{"formula": "BN", "sg": "F-43m", "case": "N on B's site, charge +1, spin 1/2, about C3v symmetry, nucleus: B with 4 N at 1.54 to 1.57 Å, 4.22 Å from the atom with the most spin, mean of 3 alike", "xc": "PBEsol on HSE06 geometries", "isotropic ¹¹B hyperfine coupling a [MHz]": 6.53, "axial ¹¹B hyperfine coupling b (A∥ = a + 2b) [MHz]": 0.98, "quadrupole coupling eQVzz/h of ¹¹B [MHz]": 0.56, "net spin on the atom (in its Voronoi cell) [electrons]": 0.008}